At the r2SCAN meta-GGA level, Mg2WPt9 (P4/mmm) shows a crystal density of 18.11 g/cc, an energy above the convex hull of competing phases of -5 meV per atom, a cohesive energy Ec of 5.74 eV/atom and a density of states at the Fermi level of 0.60 per eV per atom. According to r2SCAN meta-GGA, hexagonal Ba₂PdSn₃ (P6/mmm) has a crystal density of 6.19 g/cc, an energy above the convex hull of competing phases of 13 meV per atom, a cohesive energy Ec of 3.76 eV/atom and a density of states at the Fermi level of 0.37 per eV per atom. According to r²SCAN+rVV10, Sn(OH)Cl (P-1) has a crystal density of 4.04 g/cc, an energy above the convex hull of competing phases of 22 meV per atom and a cohesive energy Ec of 3.71 eV/atom. According to r²SCAN+U, Fe2Ga2Sb2O9 (Pbam) has a crystal density of 5.35 g/cc and an energy above the convex hull of competing phases of 18 meV per atom. According to r2SCAN meta-GGA, monoclinic Mg₂Si₅N₈ (Cc) has a crystal density of 2.97 g/cc, an energy above the convex hull of competing phases of 56 meV per atom and a cohesive energy Ec of 5.61 eV/atom. At the r2SCAN meta-GGA level, hexagonal CaHg₃ (P6₃/mmc) shows a crystal density of 10.89 g/cc, an energy above the convex hull of competing phases of -27 meV per atom, a cohesive energy Ec of 1.30 eV/atom and a density of states at the Fermi level of 0.42 per eV per atom. According to r2SCAN meta-GGA, tetragonal TbV₄Fe₈ (I4/mmm) has a crystal density of 7.63 g/cc, an energy above the convex hull of competing phases of 76 meV per atom and a density of states at the Fermi level of 0.54 per eV per atom. At the r2SCAN meta-GGA level, trigonal GaTiO₃ (P3̄) shows a crystal density of 4.10 g/cc, an energy above the convex hull of competing phases of 36 meV per atom and a cohesive energy Ec of 5.88 eV/atom. According to r2SCAN meta-GGA, monoclinic InGaSnO₅ (P2/m) has a crystal density of 6.20 g/cc, an energy above the convex hull of competing phases of 15 meV per atom and a cohesive energy Ec of 4.76 eV/atom. At the r²SCAN+rVV10 level, hexagonal ordered InSe₀.₅S₀.₅ (P6̄m2) shows a crystal density of 5.07 g/cc, an energy above the convex hull of competing phases of 13 meV per atom and a cohesive energy Ec of 3.44 eV/atom. According to r2SCAN meta-GGA, Fe3Pb (Pmmn) has a crystal density of 10.07 g/cc, an energy above the convex hull of competing phases of 319 meV per atom, a cohesive energy Ec of 3.88 eV/atom and a density of states at the Fermi level of 0.46 per eV per atom. At the r2SCAN meta-GGA level, tetragonal ordered TiGa₀.₅Al₀.₅ (P4/mmm) shows a crystal density of 5.09 g/cc, an energy above the convex hull of competing phases of 8 meV per atom, a cohesive energy Ec of 4.44 eV/atom and a density of states at the Fermi level of 0.69 per eV per atom. According to r2SCAN meta-GGA, orthorhombic Th₃Mn (Cmcm) has a crystal density of 10.91 g/cc, an energy above the convex hull of competing phases of 104 meV per atom, a cohesive energy Ec of 5.16 eV/atom and a density of states at the Fermi level of 1.25 per eV per atom. At the r²SCAN+U level, Fe7Ti3O15 (Cc) shows a crystal density of 4.95 g/cc and an energy above the convex hull of competing phases of 30 meV per atom. According to r2SCAN meta-GGA, monoclinic CuAuS₃ (C2/c) has a crystal density of 5.47 g/cc, an energy above the convex hull of competing phases of 174 meV per atom, a cohesive energy Ec of 3.23 eV/atom and a density of states at the Fermi level of 0.11 per eV per atom. According to r2SCAN meta-GGA, orthorhombic Hf₂TiN (Cmmm) has a crystal density of 10.61 g/cc, an energy above the convex hull of competing phases of 186 meV per atom, a cohesive energy Ec of 6.45 eV/atom and a density of states at the Fermi level of 0.57 per eV per atom. At the r2SCAN meta-GGA level, RbZnAuS2 (Cccm) shows a crystal density of 5.43 g/cc, an energy above the convex hull of competing phases of 13 meV per atom and a cohesive energy Ec of 3.22 eV/atom. According to r2SCAN meta-GGA, trigonal TaRh₆In₅ (P3̄m1) has a crystal density of 11.58 g/cc, an energy above the convex hull of competing phases of 30 meV per atom, a cohesive energy Ec of 4.89 eV/atom and a density of states at the Fermi level of 0.71 per eV per atom. According to r2SCAN meta-GGA, Mn2ZnC (P63/mmc) has a crystal density of 6.80 g/cc, an energy above the convex hull of competing phases of 20 meV per atom, a cohesive energy Ec of 3.97 eV/atom and a density of states at the Fermi level of 0.35 per eV per atom. At the r²SCAN+rVV10 level, orthorhombic BaMg₂Se₃ (Immm) shows a crystal density of 4.48 g/cc, an energy above the convex hull of competing phases of 34 meV per atom and a cohesive energy Ec of 4.08 eV/atom. At the r²SCAN+rVV10 level, hexagonal Na₃Y₃(BO₃)₄ (P6₃mc) shows a crystal density of 3.19 g/cc, an energy above the convex hull of competing phases of 24 meV per atom and a cohesive energy Ec of 6.47 eV/atom. According to r²SCAN+rVV10, monoclinic K₃TiSe₃ (C2/m) has a crystal density of 3.04 g/cc, an energy above the convex hull of competing phases of 6 meV per atom and a cohesive energy Ec of 3.67 eV/atom. According to r2SCAN meta-GGA, trigonal Sc₂UO₆ (P321) has a crystal density of 6.11 g/cc, an energy above the convex hull of competing phases of 52 meV per atom and a cohesive energy Ec of 6.96 eV/atom. At the r2SCAN meta-GGA level, antiperovskite Pr₃InN (Pm3̄m) shows a crystal density of 6.98 g/cc, an energy above the convex hull of competing phases of -104 meV per atom and a density of states at the Fermi level of 0.36 per eV per atom. At the r2SCAN meta-GGA level, hexagonal Sc₂GeN (P6₃/mmc) shows a crystal density of 4.77 g/cc, an energy above the convex hull of competing phases of 97 meV per atom and a density of states at the Fermi level of 0.27 per eV per atom. At the r2SCAN meta-GGA level, triclinic copper(II) metavanadate (CuV₂O₆) (P1̄) shows a crystal density of 3.93 g/cc, an energy above the convex hull of competing phases of -6 meV per atom and a cohesive energy Ec of 5.49 eV/atom. According to r²SCAN+rVV10, tetragonal YNi₂Ga₂ (P4/nmm) has a crystal density of 7.25 g/cc, an energy above the convex hull of competing phases of 23 meV per atom, a cohesive energy Ec of 4.65 eV/atom and a density of states at the Fermi level of 0.62 per eV per atom. According to r2SCAN meta-GGA, Mg2Sc3CrS8 (R-3m) has a crystal density of 2.79 g/cc, an energy above the convex hull of competing phases of 21 meV per atom and a cohesive energy Ec of 4.88 eV/atom. According to rev-vdW-DF2, tetragonal AgIn₅Se₈ (P4̄2m) has a crystal density of 5.44 g/cc and an energy above the convex hull of competing phases of -1 meV per atom. According to rev-vdW-DF2, wurtzite-derived Zn₂PN₃ has a crystal density of 5.33 g/cc and an energy above the convex hull of competing phases of -185 meV per atom. At the r²SCAN+rVV10 level, monoclinic Sr₇Au₅ (C2/m) shows a crystal density of 6.46 g/cc, an energy above the convex hull of competing phases of 54 meV per atom, a cohesive energy Ec of 3.35 eV/atom and a density of states at the Fermi level of 0.51 per eV per atom. According to HSE06 hybrid DFT, Pr2MgGeO6 (R-3) has a crystal density of 6.86 g/cc and an energy above the convex hull of competing phases of 3 meV per atom.